Computed values

* Ca2W2N5 [C2/m], (001) surface, 17.1 Å film: hybrid DFT (HSE06) work function Φ 2.7 eV
* Ti4TaAl5 (101) [P4/mmm, tetragonal], 8.3 Å thick: MS-PBEl work function Φ 3.6 eV
* CoPt2O6, (10-10) film, thickness ≈ 13 Å, indices referred to the ordered cell, Se substituted for the outermost O: hybrid DFT (HSE06) work function Φ 5.8 eV
* Hf2TiIrO8 (100) [Cmm2, orthorhombic], 10.0 Å thick: HISS work function Φ 6.8 eV
* BiSb3Se4Te2, P substitutional on Te (next to 1 Bi and 5 Sb) in a sheet, substitution level 1/4: LAK (remark: doubtful) work function Φ 5.7 eV
* Mn3C2 (0001) [R-3c, rhombohedral], 8.8 Å thick: MS0 work function Φ 4.8 eV
* Zr4Al [I4/m], (110) surface, 5.0 Å film: hybrid DFT (HSE06) work function Φ 3.3 eV
* ZrIrP (100) [Pnma, orthorhombic], 13.0 Å thick: DFT-PBEsol work function Φ 4.6 eV
* Ni7Zn3 (110) [C2/m, monoclinic], 10.3 Å thick: hybrid DFT (HSE06) (remark: doubtful) work function Φ 4.3 eV
* AgAl3 (001) [Pmmn, orthorhombic], 11.1 Å thick: v2-sregTM (remark: doubtful) work function Φ 4.1 eV
* La2RuZn4 [P4/nmm], (100) surface, 3.5 Å film: optPBE-vdW work function Φ 3.9 eV
* BaAuZn2Si (100) [I4mm, tetragonal], 8.8 Å thick: TASK work function Φ 3.0 eV
* Ca5Ga (101) [P4/mmm, tetragonal], 10.9 Å thick: DFT-PBEsol work function Φ 2.8 eV
* Pt3In2Sb [Cmcm], (010) surface, 7.1 Å film: DFT (r2SCAN) work function Φ 4.3 eV
* CaBSi (11-20) [P-6m2, hexagonal], 10.6 Å thick: HISS work function Φ 3.6 eV
* VNi3 (001) [Pmmn, orthorhombic], 8.7 Å thick: DFT (r2SCAN) work function Φ 5.0 eV
* ScZr2Ni2 (100) [P4/mbm, tetragonal], 3.6 Å thick: DFT-PBEsol work function Φ 3.5 eV
* Y2Pt2Sn [P4/mbm], (100) surface, 11.4 Å film: N12 work function Φ 2.9 eV
* CaZnP (110) [C2/m, monoclinic], 11.2 Å thick: DFT (r2SCAN) work function Φ 3.8 eV
* PtSbSe (010) [Pmn21, orthorhombic], 5.2 Å thick: hybrid DFT (HSE06) (remark: doubtful) work function Φ 4.1 eV
* MnFe4PtNi2 [Cm], (010) surface, 6.8 Å film: DFT (LDA) work function Φ 4.1 eV
* LuCuAs2 (100) [P4/nmm, tetragonal], 3.8 Å thick: mBEEF (remark: doubtful) work function Φ 4.5 eV
* Y3Au2Ag3 (10-10) [P-62m, hexagonal], 12.8 Å thick: hybrid DFT (HSE06) work function Φ 3.5 eV
* Co3Al (110) [Fm-3m, cubic], 5.9 Å thick: DFT-PBEsol work function Φ 4.9 eV
* Y3PS2 (10-10) [P-3m1, trigonal], 13.5 Å thick: MS-PBEl work function Φ 3.2 eV
* EuGa [C2/m], (001) surface, 5.2 Å film: DFT (r2SCAN) work function Φ 2.6 eV
* rhombohedral NdOF (0001), 19.5 Å thick: DFT (r2SCAN) (remark: doubtful: the run may have ended in a false, metastable or unconverged electronic or spin state) work function Φ 4.4 eV
* Pt2Pd2Ni5 [C2/m], (100) surface, 20.8 Å film: N12 work function Φ 4.4 eV
* NbRuNiAl (110) [F-43m, cubic], 6.4 Å thick: DFT (LDA) work function Φ 4.6 eV
* SnAu (110) [Pm-3m, cubic], 9.9 Å thick: DFT-PBEsol work function Φ 4.4 eV
* U2Co2Al [P4/mbm], (100) surface, 7.0 Å film: GAM (remark: doubtful) work function Φ 3.0 eV
* ScRhAs [P-62m], (10-10) surface, 5.7 Å film: DFT (r2SCAN) work function Φ 3.6 eV